Simulation summary

Task: estimate the PBEsol result for Bi2TiAlO6 (space group Fm-3m) (at 3 gigapascals) (remark: doubtful).
Answer: near-Fermi-level density of states (DOS, window half-width ≈ 0.2 eV) 0.317 states/eV per atom

Task: estimate the r2SCAN result for NiAs-type titanium monoantimonide (space group P63/mmc) (P63/mmc symmetry prior to optimization).
Answer: near-Fermi-level density of states (DOS, window half-width ≈ 0.2 eV) 0.838 states/eV per atom and mean Fermi velocity ⟨v_F⟩ 2.655 10⁵ m/s

Q: What does LDA give for CoVO4 (space group Cmmm)?
A: The near-Fermi-level density of states (DOS, window half-width ≈ 0.2 eV) is 0.498 states/eV per atom.

Q: What does r2SCAN give for NbMoS4 (space group P-6m2) (+1% uniaxial strain along [1-100])?
A: The near-Fermi-level density of states (DOS, window half-width ≈ 0.2 eV) is 0.420 states/eV per atom.

Task: estimate the PBEsol result for Pb2NbSnO6 (space group P4mm).
Answer: near-Fermi-level density of states (DOS, window half-width ≈ 0.2 eV) 0.139 states/eV per atom

Q: What does PBEsol give for PtPdSi2 (space group Pmn21)?
A: The near-Fermi-level density of states (DOS, window half-width ≈ 0.2 eV) is 0.227 states/eV per atom.

Q: What does LDA give for Ti2ZrS3Se3 (space group P3m1) (remark: doubtful)?
A: The near-Fermi-level density of states (DOS, window half-width ≈ 0.2 eV) is 0.238 states/eV per atom.

Q: What does PBEsol give for Hf4AuCu (space group C2/m)?
A: The near-Fermi-level density of states (DOS, window half-width ≈ 0.2 eV) is 0.493 states/eV per atom.

Task: estimate the PBE result for cubic SRO (at 7.5 gigapascals) (remark: doubtful).
Answer: near-Fermi-level density of states (DOS, window half-width ≈ 0.2 eV) 0.588 states/eV per atom

Q: What does PBE give for ordered Hf0.25Zr0.5Ti0.25Si (space group Pmm2) (at 4 gigapascals)?
A: The near-Fermi-level density of states (DOS, window half-width ≈ 0.2 eV) is 0.396 states/eV per atom.

Q: What does optB86b-vdW give for A15 Mo3Os?
A: The near-Fermi-level density of states (DOS, window half-width ≈ 0.2 eV) is 1.047 states/eV per atom.

Task: estimate the PBE result for Sr2HfNbO6 (space group I4/m) ((100) biaxial strain, ε = -2.25%).
Answer: near-Fermi-level density of states (DOS, window half-width ≈ 0.2 eV) 0.237 states/eV per atom

Q: What does rev-vdW-DF2 give for WNbP2Cl2 (space group P-6m2) (using the WCrP2Cl2 cell parameters)?
A: The near-Fermi-level density of states (DOS, window half-width ≈ 0.2 eV) is 0.516 states/eV per atom.

Q: What does PBE give for LiAgSn2 (space group P-3m1) (at 0.5 gigapascals)?
A: The near-Fermi-level density of states (DOS, window half-width ≈ 0.2 eV) is 0.386 states/eV per atom and the mean Fermi velocity ⟨v_F⟩ is 9.516 10⁵ m/s.

Task: estimate the LDA result for Co2NiSi6 (space group P-3m1) ((11-20) biaxial strain, ε = +2.4%).
Answer: near-Fermi-level density of states (DOS, window half-width ≈ 0.2 eV) 0.267 states/eV per atom

Q: What does LDA give for LaYTe6 (space group Amm2) ((001) biaxial strain, ε_∥ = +1%, ε_⊥ = 0) (remark: doubtful)?
A: The near-Fermi-level density of states (DOS, window half-width ≈ 0.2 eV) is 0.298 states/eV per atom.